First-principles data

DFT (PBE) run on Nb7MoN8 (space group Pmm2) finished: lattice constant a = 2.972 Å, lattice constant b = 11.13 Å, lattice constant c = 5.145 Å, density = 8.374 g/cm³, mean distance to the nearest neighbour = 2.199 Å, shortest distance from N to its first shell of neighbours = 2.182 Å
DFT-LDA run on CdHgSe2 (space group P-4m2), at 2 GPa finished: lattice constant a = 4.234 Å, lattice constant c = 5.963 Å, density = 7.316 g/cm³, mean distance to the nearest neighbour = 2.584 Å, shortest distance from Cd to its first shell of neighbours = 2.578 Å, longest distance from Cd to its first shell of neighbours = 2.578 Å
DFT (PBEsol) run on Ni2AuSn (space group Cmcm), +2.4% uniaxial strain along [100] finished: lattice constant a = 6.212 Å, lattice constant b = 8.676 Å, lattice constant c = 4.241 Å, density = 12.58 g/cm³, mean distance to the nearest neighbour = 2.584 Å, shortest distance from Sn to its first shell of neighbours = 2.575 Å
DFT (PBEsol) run on ordered Ta0.5Nb0.5Al3 (space group C2/m), at 8 GPa finished: lattice constant a = 9.180 Å, lattice constant b = 3.761 Å, lattice constant c = 7.521 Å, density = 6.110 g/cm³, mean distance to the nearest neighbour = 2.657 Å, shortest distance from Al to its first shell of neighbours = 2.656 Å
DFT (PBE) run on Hf2VC3 (space group C2/m), -2% uniaxial strain along [010] finished: lattice constant a = 13.90 Å, lattice constant b = 3.120 Å, lattice constant c = 6.398 Å, density = 10.93 g/cm³, mean distance to the nearest neighbour = 2.191 Å, shortest distance from V to its first shell of neighbours = 2.135 Å
DFT (PBEsol) run on ordered TiSi0.75Ge0.25 (space group Pmmm), +1% biaxial strain in the (010) plane finished: lattice constant a = 3.665 Å, lattice constant b = 4.160 Å, lattice constant c = 15.33 Å, density = 4.951 g/cm³, mean distance to the nearest neighbour = 2.643 Å, shortest distance from Si to its first shell of neighbours = 2.624 Å
DFT (PBEsol) run on ordered Cd0.25Zn0.75S (space group P3m1) finished: lattice constant a = 3.855 Å, lattice constant c = 12.74 Å, density = 4.424 g/cm³, mean distance to the nearest neighbour = 2.339 Å, shortest distance from S to its first shell of neighbours = 2.307 Å, longest distance from S to its first shell of neighbours = 2.504 Å
r²SCAN+D3(BJ) run on VW3S8 (space group Pmm2), at 8 GPa finished: lattice constant a = 3.109 Å, lattice constant b = 11.42 Å, lattice constant c = 5.389 Å, density = 7.452 g/cm³, mean distance to the nearest neighbour = 2.355 Å, mean distance from the V site to its 6 nearest neighbours = 2.322 Å